Computed values

[RPBE on rescaled rev-vdW-DF2 geometries] substitutional Cu on one Si site 5.1 Å below the Si-terminated PtSi(011) surface, cell edges b₀ < a₀ < c₀ (remark: the same calculation in rev-vdW-DF2 missed its lab check on pure metals): substitution energy (Cu taken from solid Cu, Si returned to solid Si) = 0.52 eV
[BEEF-vdW on rescaled rev-vdW-DF2 geometries] N in place of one Nb atom 0.7 Å below the Si-terminated NbSi2(10-12) surface, N relaxes off the site (remark: the same calculation in rev-vdW-DF2 missed its lab check on pure metals; metastable, as a structure with a displaced host atom lies lower): substitution energy (N taken from gaseous NH3 minus 3/2 H2, Nb returned to solid Nb) = 3.21 eV, segregation energy (from the like site 4.1 Å deep, negative if this site is favored) = -2.07 eV
[BEEF-vdW on rescaled rev-vdW-DF2 geometries] B substituting for one Ni atom at a depth of 0.5 Å in Ni/Si-terminated NiSi(111), lattice constants ordered b < a < c, boron displaced from the site upon relaxation (remark: the same calculation in rev-vdW-DF2 missed its lab check on pure metals): substitution energy (B taken from gaseous BH3 minus 3/2 H2, Ni returned to ferromagnetic solid Ni) = 0.85 eV, segregation energy (from the like site 4.0 Å deep, negative if this site is favored) = -0.81 eV
[r2SCAN+rVV10 on rescaled rev-vdW-DF2 geometries] Ru in place of one Ta atom 0.8 Å below the Si-terminated TaSi2(10-12) surface (remark: the same calculation in rev-vdW-DF2 missed its lab check on pure metals): substitution energy (Ru taken from solid Ru, Ta returned to solid Ta) = -0.25 eV, segregation energy (from the like site 4.2 Å deep, negative if this site is favored) = -1.00 eV
[rev-vdW-DF2] Mo(100) slab with a single W-for-Mo substitution at 3.0 Å depth (remark: this method missed its lab check on pure metals): substitution energy (W taken from solid W, Mo returned to solid Mo) = -0.01 eV, segregation energy (from the like site 4.6 Å deep, negative if this site is favored) = -0.02 eV
[RPBE on rescaled rev-vdW-DF2 geometries] Si-terminated CoSi₂(111) with one Co atom 0.7 Å below the surface replaced by Nb (remark: the same calculation in rev-vdW-DF2 missed its lab check on pure metals; the thin clean slab is slightly more stable with its upper planes slid): substitution energy (Nb taken from solid Nb, Co returned to ferromagnetic solid Co) = 1.23 eV, segregation energy (from the like site 3.8 Å deep, negative if this site is favored) = -0.62 eV
[RPBE on rescaled rev-vdW-DF2 geometries] γ-TiAl(110) slab with one Ag-for-Al substitution 5.5 Å from its Al-terminated surface, indices given with respect to the four-atom unit cell (remark: the same calculation in rev-vdW-DF2 missed its lab check on pure metals): substitution energy (Ag taken from solid Ag, Al returned to solid Al) = 0.96 eV
[BEEF-vdW on rescaled rev-vdW-DF2 geometries] Ta(110) slab with a single W-for-Ta substitution at 2.2 Å depth (remark: the same calculation in rev-vdW-DF2 missed its lab check on pure metals): substitution energy (W taken from solid W, Ta returned to solid Ta) = -0.14 eV, segregation energy (from the like site 4.6 Å deep, negative if this site is favored) = 0.06 eV
[RPBE on rescaled rev-vdW-DF2 geometries] P in place of one Si atom 2.7 Å below the Si-terminated IrSi(011) surface, axes b < a < c (remark: the same calculation in rev-vdW-DF2 missed its lab check on pure metals): substitution energy (P taken from gaseous PH3 minus 3/2 H2, Si returned to solid Si) = 0.61 eV, segregation energy (from the like site 4.5 Å deep, negative if this site is favored) = 0.12 eV
[RPBE on rescaled rev-vdW-DF2 geometries] hafnium substituted for one ruthenium atom 2.2 Å beneath the CsCl-type RuSi(110) surface terminated by both ruthenium and silicon (remark: the same calculation in rev-vdW-DF2 missed its lab check on pure metals): substitution energy (Hf taken from solid Hf, Ru returned to solid Ru) = 0.95 eV, segregation energy (from the like site 4.2 Å deep, negative if this site is favored) = -0.72 eV
[RPBE on rescaled rev-vdW-DF2 geometries] substitutional S atom in the top layer of Rh(100), structural relaxation displaces sulfur from the site (remark: the same calculation in rev-vdW-DF2 missed its lab check on pure metals): substitution energy (S taken from gaseous H2S minus H2, Rh returned to solid Rh) = -1.49 eV, segregation energy (from the like site 3.7 Å deep, negative if this site is favored) = -3.09 eV
[r²SCAN] substitutional Si on the Ta site in amorphous Ta₅₀Si₂₀N₃₀, mean value over the sites sampled (remark: not checked against measurements; a learned potential made the glass): substitution energy (against bulk Si and bulk Ta) = 1.66 eV
[RPBE on rescaled rev-vdW-DF2 geometries] one Pt atom filling a single Si vacancy in the top atomic layer of the Si-terminated (111) facet of NiSi₂ (remark: the same calculation in rev-vdW-DF2 missed its lab check on pure metals): substitution energy (Pt taken from solid Pt, Si returned to solid Si) = 0.45 eV, segregation energy (from the like site 4.6 Å deep, negative if this site is favored) = 1.09 eV
[r²SCAN] substitutional Sb on the Ta site in amorphous Ta₂N, mean value over the sites sampled (remark: not checked against measurements; a learned potential made the glass): substitution energy (against bulk Sb and bulk Ta) = 2.37 eV
[BEEF-vdW on rescaled rev-vdW-DF2 geometries] N in place of one Ir atom 4.6 Å below the stepped Ir(211) surface, N relaxes off the site (remark: the same calculation in rev-vdW-DF2 missed its lab check on pure metals): substitution energy (N taken from gaseous NH3 minus 3/2 H2, Ir returned to solid Ir) = 4.55 eV
[RPBE on rescaled rev-vdW-DF2 geometries] substitutional Sn atom in the top layer of Ru(101̄0) (remark: the same calculation in rev-vdW-DF2 missed its lab check on pure metals): substitution energy (Sn taken from solid α-Sn, Ru returned to solid Ru) = -1.60 eV, segregation energy (from the like site 4.6 Å deep, negative if this site is favored) = -2.45 eV
[BEEF-vdW on rescaled rev-vdW-DF2 geometries] Ta in place of one Si atom in the top plane of the Si-terminated hexagonal MoSi2(10-11) surface (remark: the same calculation in rev-vdW-DF2 missed its lab check on pure metals): substitution energy (Ta taken from solid Ta, Si returned to solid Si) = 1.13 eV, segregation energy (from the like site 4.5 Å deep, negative if this site is favored) = -0.61 eV
[RPBE on rescaled rev-vdW-DF2 geometries] B in place of one Si atom in the top plane of the Si-terminated C49-TiSi2(021) surface, axes a < c < b (remark: the same calculation in rev-vdW-DF2 missed its lab check on pure metals; the real surface would probably be partly covered by its own adatoms): substitution energy (B taken from gaseous BH3 minus 3/2 H2, Si returned to solid Si) = 0.22 eV, segregation energy (from the like site 5.4 Å deep, negative if this site is favored) = 0.54 eV
[r2SCAN+rVV10 on rescaled rev-vdW-DF2 geometries] Sb in place of one Cu atom 5.4 Å below the Cu(100) surface (remark: the same calculation in rev-vdW-DF2 missed its lab check on pure metals): substitution energy (Sb taken from gaseous SbH3 minus 3/2 H2, Cu returned to solid Cu) = -0.72 eV
[r2SCAN+rVV10 on rescaled rev-vdW-DF2 geometries] Hf occupying a single Si vacancy 2.6 Å below the MnP-type RhSi(011) surface with Si termination, cell edges b₀ < a₀ < c₀ (remark: the same calculation in rev-vdW-DF2 missed its lab check on pure metals): substitution energy (Hf taken from solid Hf, Si returned to solid Si) = 0.21 eV
[RPBE on rescaled rev-vdW-DF2 geometries] single Ta-for-Al substitution in the surface plane of IrAl(110) with mixed Al/Ir termination (remark: the same calculation in rev-vdW-DF2 missed its lab check on pure metals): substitution energy (Ta taken from solid Ta, Al returned to solid Al) = 0.69 eV, segregation energy (from the like site 4.4 Å deep, negative if this site is favored) = -0.53 eV
[RPBE on rescaled rev-vdW-DF2 geometries] single N_Si defect 4.4 Å beneath the Si-terminated t-WSi₂(112) surface, structural relaxation displaces nitrogen from the site (remark: the same calculation in rev-vdW-DF2 missed its lab check on pure metals): substitution energy (N taken from gaseous NH3 minus 3/2 H2, Si returned to solid Si) = 4.40 eV
[BEEF-vdW on rescaled rev-vdW-DF2 geometries] Ga in place of one Co atom 0.2 Å below the Al/Co-terminated CoAl(110) surface (remark: the same calculation in rev-vdW-DF2 missed its lab check on pure metals): substitution energy (Ga taken from gaseous GaH3 minus 3/2 H2, Co returned to ferromagnetic solid Co) = -1.51 eV, segregation energy (from the like site 4.1 Å deep, negative if this site is favored) = -2.26 eV
[r2SCAN+rVV10 on rescaled rev-vdW-DF2 geometries] P in place of one Sc atom 2.6 Å below the Sc-terminated ScSi(010) surface, axes c < a < b, P relaxes off the site (remark: the same calculation in rev-vdW-DF2 missed its lab check on pure metals): substitution energy (P taken from gaseous PH3 minus 3/2 H2, Sc returned to solid Sc) = 2.82 eV, segregation energy (from the like site 4.8 Å deep, negative if this site is favored) = -0.16 eV
[PBEsol on r2SCAN geometries] substitutional Na on the Ti site in amorphous Ti₄₂Si₈N₅₀, mean value over the sites sampled (remark: not checked against measurements; a learned potential made the glass): substitution energy (against bulk Na and bulk Ti) = 2.27 eV
[r2SCAN+rVV10 on rescaled rev-vdW-DF2 geometries] substitutional Ga atom in the top layer of Pt(111) (remark: the same calculation in rev-vdW-DF2 missed its lab check on pure metals): substitution energy (Ga taken from gaseous GaH3 minus 3/2 H2, Pt returned to solid Pt) = -3.47 eV, segregation energy (from the like site 4.6 Å deep, negative if this site is favored) = -0.01 eV
[RPBE on rescaled rev-vdW-DF2 geometries] Sb in place of one Al atom 2.5 Å below the Al/Sc-terminated Al3Sc(111) surface (remark: the same calculation in rev-vdW-DF2 missed its lab check on pure metals): substitution energy (Sb taken from gaseous SbH3 minus 3/2 H2, Al returned to solid Al) = -0.74 eV, segregation energy (from the like site 4.9 Å deep, negative if this site is favored) = -0.25 eV
[rev-vdW-DF2] one Ti atom filling a single Ru vacancy 4.2 Å beneath the Al/Ru-terminated (110) facet of RuAl (remark: this method missed its lab check on pure metals): substitution energy (Ti taken from solid Ti, Ru returned to solid Ru) = -0.06 eV
[PBEsol on r2SCAN geometries] substitutional Ag on the Ta site in amorphous Ta₂N, mean value over the sites sampled (remark: not checked against measurements; a learned potential made the glass): substitution energy (against bulk Ag and bulk Ta) = 2.55 eV
[r2SCAN+rVV10 on rescaled rev-vdW-DF2 geometries] one P atom replacing one Al atom 4.7 Å under the Al-terminated (001) face of theta-phase CuAl₂ (remark: the same calculation in rev-vdW-DF2 missed its lab check on pure metals): substitution energy (P taken from gaseous PH3 minus 3/2 H2, Al returned to solid Al) = 0.55 eV
[rev-vdW-DF2] Cl in place of one Mo atom 2.4 Å below the Si-terminated Mo3Si(110) surface (remark: this method missed its lab check on pure metals; metastable, as a structure with a displaced host atom lies over 1 eV lower): substitution energy (Cl taken from gaseous HCl minus ½ H2, Mo returned to solid Mo) = 4.25 eV, segregation energy (from the like site 4.1 Å deep, negative if this site is favored) = 0.15 eV
[BEEF-vdW on rescaled rev-vdW-DF2 geometries] Ru_Si defect 3.5 Å beneath the Ni-terminated (100) surface of δ-Ni₂Si, cell edges b₀ < a₀ < c₀ (remark: the same calculation in rev-vdW-DF2 missed its lab check on pure metals; the clean slab may be magnetic; metastable, as a structure with a displaced host atom lies lower): substitution energy (Ru taken from solid Ru, Si returned to solid Si) = 3.10 eV